First-principles data

| Formula | Space group | System | Theory | Result |
|---|---|---|---|---|
| zirconium triselenide | No. 11 | -0.8% uniaxial strain parallel to [001] | r2SCAN+D3(BJ) | energy difference ΔE with respect to the unstrained lattice 0.247 meV/atom; uniaxial stress σ (positive in tension) -0.363 GPa |
| CaPt2As | No. 122 | - | BEEF-vdW | electronic density of states near the Fermi level (within about 0.2 eV) 0.392 states/eV per atom |
| Li3AcAs2 | No. 164 | - | PBEsol | frequency of the lowest Γ-point optical mode (negative values denote imaginary frequencies) 93.44 cm^-1 |
| PdNiIn4 | No. 123 | - | HSE06 | frequency of the lowest Γ-point optical mode (negative values denote imaginary frequencies) 79.79 cm^-1 |
| La2AsSb | No. 227 | - | PET-OMAD-S (machine-learned potential) | bulk modulus B_0 70 GPa |
| TaNb2WC4 | No. 160 | R3m ordering, 10% unlike pairs | HSE06 | calculated band-gap energy 0.00 eV |
| PdSiSe3 | No. 12 | - | GLLB-SC | electron band mass 0.38 mₑ |
| MgV2S4 | No. 58 | - | SOGGA | atomic volume 15.8 Å^3/atom |